Simulation summary

When the initial uptake of MoCl5 after the inhibitor pentanenitrile (100 Pa; a layer with a one-molecule gap in each cell wherever it stays) on Mo(110) (clean) vs. a-SiO2 (4.1 OH nm⁻²) (precursor pressure of 10 Pa) is calculated with transition-state theory on rev-vdW-DF2//r2SCAN+rVV10 (no better than guessing on published processes) (remark: this method missed its lab check on sticking probabilities; first steps on ideal surfaces, not a film's selectivity; one patch of a glass that a learned potential made; the slab has a lower form; this approach missed its lab check on selectivity; uptake on Mo(110) may be too high; uptake on SiO2 may be too low), the base-10 logarithm of the uptake rate on Mo(110) relative to SiO2 at 250 °C is 2.0, the base-10 logarithm of the uptake rate on Mo(110) relative to SiO2 at 400 °C is 2.5 and the base-10 logarithm of the uptake rate on Mo(110) relative to SiO2 at 550 °C is 2.8.